{"formula": "Pb5MgSeTe5", "sg": "P3m1", "xc": "PET-OMAD-S (machine-learned potential)", "softest optical mode frequency at q = 0 (negative if unstable) [cm^-1]": 26.33}
{"formula": "PbRuO3", "sg": "Pnma", "case": "pressure: 2 GPa", "xc": "r2SCAN", "remark": "doubtful", "volume per atom [Å3/atom]": 12.2}
{"formula": "Ga3AlPAs3", "sg": "Pmm2", "xc": "r2SCAN+SOC", "E_form [eV per atom]": -0.52}
{"formula": "K2BaSnI6", "sg": "R3", "case": "pressure: 1 GPa", "xc": "r2SCAN", "remark": "doubtful", "directional harmonic mean hole mass ⟨1/m_h*⟩⁻¹ [mₑ]": 1.824}
{"formula": "Ba3Mg2Cu2Bi4", "sg": "P-3m1", "case": "(0001) in-plane biaxial strain of -1%", "xc": "vdW-DF2", "volume per atom [Å3/atom]": 35.0}
{"formula": "BaSrCaFeO6", "sg": "I-4m2", "xc": "r2SCAN", "volume per atom [Å3/atom]": 13.5}
{"formula": "Pb2Hg3SeTe4", "sg": "Immm", "xc": "HSE06", "remark": "doubtful: it includes the strain energy of another functional's geometry", "E_form [eV per atom]": -0.21}
{"formula": "Mn2CrTe6", "sg": "C2/m", "xc": "mBEEF", "remark": "doubtful: it includes the strain energy of another functional's geometry", "E_form [eV per atom]": -0.34}